Calculated properties

Within r²SCAN shifted to the HSE06 gap, PaMnP2N6 (C2/c, monoclinic) is found to have a calculated absorption onset energy minus bandgap of 0.14 eV, a threshold energy for direct absorption of 10 per micrometer of 2.92 eV, a linear absorption coefficient (direct transitions, 589 nm) of 0.00 per μm and an ideal solar cell efficiency for a 0.5 μm thick absorber with direct absorption only of 12.3 %.

Within r²SCAN+rVV10 shifted to the HSE06 gap, BiCaBaH (P4/nmm, tetragonal) is found to have a calculated absorption onset energy minus bandgap of 0.11 eV, a threshold energy for direct absorption of 10 per micrometer of 2.20 eV, a linear absorption coefficient (direct transitions, 589 nm) of 6.9 per μm and an ideal solar cell efficiency for a 0.5 μm thick absorber with direct absorption only of 27.2 %.